DFT results

compound & space group & theory & real dielectric function ε$_1$(633 nm) & imaginary relative permittivity (2nk) at 633 nm \\
\hline
orthorhombic Zn$_9$Cu$_2$Sr$_3$ & No. 71 & r2SCAN meta-GGA & -9.9 & 17 \\